First-principles data

DFT (r2SCAN) run on ceria (CeO₂), point defect Al_{Ce} finished: distance from the Al atom to its nearest neighbour, O (charge +3) = 1.83 Å, displacement of the Al atom from the lattice site (charge +3) = 0.95 Å, distance from the Al atom to its nearest neighbour, O (charge +2) = 1.84 Å, displacement of the Al atom from the lattice site (charge +2) = 0.87 Å, distance from the Al atom to its nearest neighbour, O (charge +1) = 1.89 Å, displacement of the Al atom from the lattice site (charge +1) = 0.75 Å